aqueous-phase [Hf(CH3O3S)(OH)3(H2O)2] (distorted octahedral, singlet, ligand bound by 1 sulfuryl O; ligand, in any protonation state: methanesulfonate) was studied in ωB97M-V/SMD//B3LYP-D4 with no outer waters, where its Wiberg bond order from Hf to the ligand's sulfuryl O equals 0.43, its lowest Wiberg bond order from Hf to hydroxide equals 0.85, its highest Wiberg bond order from Hf to hydroxide equals 0.87, its lowest Wiberg bond order from Hf to water equals 0.30 and its highest Wiberg bond order from Hf to water equals 0.32.